Calculated properties

1. Fe5Co7Pt2 intermetallic (space group C2/m): DFT-PBEsol (remark: doubtful: it relaxed to a cell whose proportions differ from the given one's by over 8%) D(E) averaged from about 0.4 eV below to about 0.4 eV above EF 0.860 states/eV per atom, DOS spin polarization near EF -47.20 %, maximum site-projected spin moment 2.755 μ_B
2. Zn5Se4Te (space group Imm2): SCAN+rVV10 theoretical max. energy gap near EF 1.301 eV, theoretical energy gap between occupied and unoccupied states 1.301 eV
3. RbNaPb2As2 (space group P3m1), (11-20) surface, 4.3 Å film: DFT-PBEsol surface energy per unit area 0.33 J m-2
4. indium bismuth telluride (InBi4Te7) (space group P-3m1), neutral Te vacancy (site 3 of 4), 36-atom host supercell: HISS D(E) averaged from about 0.4 eV below to about 0.4 eV above EF 0.237 states/eV per atom